Computed values

Formula; Symmetry; Case; Functional; min. optical phonon freq. at Γ (imag. as negative) [1/cm]
ordered Sn₀.₅Ge₀.₅Se₂; C2/m, No. 12; -0.75% biaxial strain in the (100) plane; optB88-vdW; 58.20
Cu2CdSiSeTe3; Cm; -; HISS; 49.35